First-principles data

crystal, case, method, remark, mixing energy relative to isostructural Cd2I3Cl and Cd2Br3Cl sheets [meV per atom]
Cd4I3Br3Cl2, sheet, PET-OMat-S (machine-learned potential), doubtful: the cell and its end members may not have kept one structure, 1.459
ordered CdIBr0.5Cl0.5, ultrathin sheet, r2SCAN+D3(BJ), doubtful: it includes the strain energy of another functional's geometry, 0.291